- cobalt interstitial in amorphous MgSiO$_{3}$, Fermi level in the centre of the gap: DD-PBE0 on r2SCAN geometries (remark: not checked against measurements; a learned potential made the glass) most stable charge state 2 e
- the reaction Zn(C2H5)2* + WOF4* → Zn(C2H5)2F* + WOF3* on W(110): harmonic transition-state theory on optB88-vdW//rev-vdW-DF2 (remark: the same calculation in rev-vdW-DF2 missed its lab check on barriers; an adsorbate has partly split; only an estimate, as no saddle converged; further bonds break past the saddle) log10 of the backward rate constant in s⁻¹ (300 °C, per site at unit coverages) -11.5
- hydroxylated ($\bar{1}$11) surface of monoclinic HfO$_{2}$ (2.3 terminal OH/nm², 2.3 bridging OH/nm², 2.3 H$_{2}$O/nm²), F atom (bonded to Mo; one of 2 alike) of intact adsorbed MoF6, at a coverage of 0.76/nm²: r2SCAN on r2SCAN+rVV10 geometries (remark: a bond of the surface opens) Bader charge of F (ground state) -0.55 e, range of the initial-state F 1s shifts over the like atoms (highest less lowest) 0.17 eV
- GaN, defect pair of In on the Ga site and the N vacancy (In$_{\mathrm{Ga}}$–V$_{\mathrm{N}}$), lowest formation energy configuration for each q: r2SCAN meta-GGA (remark: not checked against measurements) relaxation volume (charge 0) 4.4 Å³, slope of the formation energy with tensile biaxial strain in the (001) plane (charge 0) -1 meV/%, slope of the formation energy with tensile strain under uniaxial stress along [100] (charge 0, minimum over orientations) -6 meV/%, slope of the formation energy with tensile strain under uniaxial stress along [100] (charge 0, maximum over orientations) 10 meV/%
- ZrSi$_{2}$ (Cmcm), C49 structure, axes c < a < b, in shear on (010) along [100], other stresses relaxed: RPBE true shear stress (at 1.4% shear strain) 1.47 GPa, true shear stress (at 3.5% shear strain) 3.64 GPa, true shear stress (at 7% shear strain) 7.04 GPa, true shear stress (at 10.5% shear strain) 9.98 GPa, true shear stress (at 14% shear strain) 12.3 GPa, true shear stress (at 17.5% shear strain) 13.7 GPa
- C_O near the a-Al$_{2}$O$_{3}$/a-In$_{3}$GaZn$_{2}$O$_{8}$ interface, z = 5.3 Å into amorphous In$_{3}$GaZn$_{2}$O$_{8}$, with z = 0 at interface 1: TASK (remark: one site in one model; one charge is only metastable; includes a wider rearrangement of the stack; an unsure charge correction; the same calculation in HSE06 missed its lab check) transition level above valence band of amorphous In3GaZn2O8 (+6/+5) 4.03 eV
- an extra O atom in amorphous ZrB2, in one cell, at the highest saddle of the easiest endless path, with nearby atoms B 1.43, Zr 2.06, Zr 2.08 Å away: r2SCAN meta-GGA (remark: a learned potential made the glass) imaginary vibrational frequency of O in the fixed host (lowest of three modes) 237 cm⁻¹, vibrational frequency of O in the fixed host (middle of three modes) 562 cm⁻¹, vibrational frequency of O in the fixed host (highest of three modes) 682 cm⁻¹
- CH3CH2I adsorbed on Ir(111) precovered with 2.9 PF3 per nm², 1.03 nm² cell: RPBE//rev-vdW-DF2 (remark: the same calculation in rev-vdW-DF2 missed its lab check on clean surfaces) adsorption energy (negative if bound) -0.26 eV, change in adsorption energy from the clean surface (positive if weaker) -0.11 eV
- monoclinic Ga$_{2}$O$_{3}$, Au on the Ga site (Au$_{\mathrm{Ga}}$), charge -1, spin 1/2, on the Ga site with 6 O at a mean 2.00 Å, about C1 symmetry, nucleus: O with 3 Ga at 1.85 to 2.05 Å and 1 Au at 2.25 Å, 2.25 Å from the atom with the most spin: HSE06 hybrid DFT isotropic ¹⁷O hyperfine coupling a -62.3 MHz, axial ¹⁷O hyperfine coupling b (A∥ = a + 2b) -15.4 MHz, quadrupole coupling eQVzz/h of ¹⁷O -2.57 MHz, field-gradient asymmetry η 0.37, net spin on the atom (in its Voronoi cell) 0.091 electrons, net s spin on the atom (in its PAW sphere) 0.007 electrons
- zinc blende SiGe (F$\bar{4}$3m), defect pair of Ga on the Si site and the Si vacancy (Ga$_{\mathrm{Si}}$–V$_{\mathrm{Si}}$), an ordered alloy, charge 0, spin 1/2, about C1 symmetry, nucleus: Si with 4 Ge at 2.38 to 2.40 Å, 2.4 Å from the atom with the most spin: HSE06 hybrid DFT net spin on the atom (in its Voronoi cell) 0.042 electrons, net s spin on the atom (in its PAW sphere) 0.001 electrons, net p spin on the atom (in its PAW sphere) 0.010 electrons, net d spin on the atom (in its PAW sphere) 0.004 electrons
- polar orthorhombic (Pca21) HfO2 with Y on 12.5% of the cation sites and compensating vacancies on 3.12% of the O sites, with the dopants filling adjacent cation planes in turn, normal to the polar phase's b axis, stress-free, Hf28Y4O62 cell, uniform polarization reversal with the polar and spacer layers swapping roles: DFT-LDA (remark: not checked against measurements) switching barrier 51.7 meV per formula unit, energy of the reversed state relative to the start, with the dopants left in place 39.8 meV per formula unit, spontaneous polarization (half the charge switched along c) 42.9 μC/cm²
- amorphous In-Zn-O with In:Zn = 5:1, In atom (bonded to 5 O; 3.41 Å from the defect) at interstitial H (charge -1; as a hydroxyl; nearest metals Zn at 2.5 Å, In at 2.6 Å, In at 2.9 Å, In at 2.9 Å and In at 3.0 Å): HSE06 on r2SCAN geometries (remark: such values missed their lab check, which had only other elements; a learned potential made the glass; it may ionize in a larger cell; metals trap two of the electrons, and in HSE06 such forms are almost never as stable as charge +1) quadrupole coupling C_Q of ¹¹⁵In 229 MHz